Ba2GeAs2(11-1) surface (P21/c), top layer As, then Ba, from the bulk band edges / hybrid DFT (HSE06) / ionization potential: 3.2 eV
corundum-type Mg4Ta2O9(0001) surface, top layer Mg, then 3 O, from the bulk band edges / hybrid DFT (HSE06) / ionization potential: 6.5 eV
LiMgAsO4 (Pnma), (010) surface, ending in half a plane of Li over O, from the bulk band edges / DFT (r2SCAN) / ionization potential: 7.4 eV
LuTiO3 perovskite(100) surface, top layer 2 O, then Lu, from the bulk band edges / r2SCAN+U / ionization potential: 3.5 eV
SnS2O6F2(001) surface (P21/c), top layer O, then O, S, F, O, F and Sn, from the bulk band edges / hybrid DFT (HSE06) / ionization potential: 9.5 eV
apatite-type Ba5Mn3O12F(0001) surface, top layer half a layer of Ba, then 3 O, from the bulk band edges / r2SCAN+U / ionization potential: 4.4 eV
MgNH (P6/m), (10-10) surface, ending in H over MgN, from the bulk band edges / hybrid DFT (HSE06) / ionization potential: 5.2 eV
MgCd2S3(110) surface (Cmc21), top layer MgCdS2, then MgCdS2, from the bulk band edges / DFT (r2SCAN) / ionization potential: 6.5 eV
CsAgF3(110) surface (I4/mcm), top layer half a layer of Cs, then F, from the bulk band edges / hybrid DFT (HSE06) / ionization potential: 5.9 eV
C6H4AgN5 (P-1), (122) surface, ending in AgCN5H3 over C5H, from the bulk band edges / hybrid DFT (HSE06) / ionization potential: 6.6 eV
Na2ZnB6O11(20-1) surface (C2/c), top layer half a layer of B, then O, from the bulk band edges / DFT (r2SCAN) / ionization potential: 6.8 eV
SrCaSiO4 (P21/m), (10-1) surface, ending in Ca over O, from the bulk band edges / hybrid DFT (HSE06) / ionization potential: 5.2 eV
InMoO4(001) surface (P21/c), top layer O, then O and Mo, from the bulk band edges / r2SCAN+U / ionization potential: 6.5 eV
AgAuS4(010) surface (P2/c), top layer Ag, then 2 S, from the bulk band edges / hybrid DFT (HSE06) / ionization potential: 5.3 eV
Ca3MgSi2O8 (P21/c), (101) surface, ending in Ca over Ca2O2, from the bulk band edges / hybrid DFT (HSE06) / ionization potential: 6.0 eV
tetragonal CaWO4(112) surface, top layer O, then O, from the bulk band edges / hybrid DFT (HSE06) / ionization potential: 8.7 eV
BaBPO5 (P3221), (11-20) surface, ending in 2 O over BaP, 2 O and 2 B, from the bulk band edges / hybrid DFT (HSE06) / ionization potential: 7.9 eV
Ba2Mn2OSe2F2 (I4/mmm), (101) surface, ending in half a plane of MnO over Ba, from the bulk band edges / hybrid DFT (HSE06) / ionization potential: 3.5 eV
LiBiF6 (R-3), (01-12) surface, ending in half a plane of F over 2 F and LiBi, from the bulk band edges / DFT (r2SCAN) / ionization potential: 11.1 eV
LaAsTe(101) surface (Pnma), top layer LaTe, then Te, from the bulk band edges / r2SCAN+rVV10 / ionization potential: 4.1 eV
CuInSiS4(100) surface (I-4), top layer half a layer of S, then S, from the bulk band edges / hybrid DFT (HSE06) / ionization potential: 7.2 eV
ordered Mg0.25Hg0.25Zn0.5S(110) surface (I-42m), top layer Zn2S2, then MgHgS2, from the bulk band edges / hybrid DFT (HSE06) / ionization potential: 6.8 eV
Rb2GeS3(001) surface (C2/m), top layer S, then Rb, from the bulk band edges / r2SCAN+rVV10 / ionization potential: 5.2 eV
Ga2TiO5(100) surface (Cmcm), top layer Ga2TiO5, then Ga2TiO5, from the bulk band edges / DFT (r2SCAN) / ionization potential: 7.0 eV
VS(021) surface (Cmcm), top layer half a layer of S, then half a layer of V, half a layer of S and V, from the bulk band edges / DFT (r2SCAN) / ionization potential: 4.9 eV
Ca2Zr7O16 (R-3), (01-12) surface, ending in O over O, O, Zr and Ca, from the bulk band edges / hybrid DFT (HSE06) / ionization potential: 8.1 eV
ferrobustamite (Ca5FeSi6O18), (001) surface plane, top layer Si, then 2 O, from the bulk band edges / r2SCAN+U / ionization potential: 5.6 eV
CuBe2GaSe4 (I-42m), (110) surface, ending in Be2Se2 over CuGaSe2, from the bulk band edges / hybrid DFT (HSE06) / ionization potential: 6.1 eV
Hg(OH)F(100) surface (P212121), top layer H, then O, F and 2 Hg, from the bulk band edges / hybrid DFT (HSE06) / ionization potential: 7.7 eV
CoTiO3(0001) surface (R-3), top layer Co, then 3 O, from the bulk band edges / r2SCAN+U / ionization potential: 5.4 eV
InF2 (C2/c), (111) surface, ending in F over F and F, from the bulk band edges / DFT (r2SCAN) / ionization potential: 5.6 eV
ordered AgAlTe1.5S0.5(110) surface (C2), top layer Ag, then Te, from the bulk band edges / hybrid DFT (HSE06) / ionization potential: 5.7 eV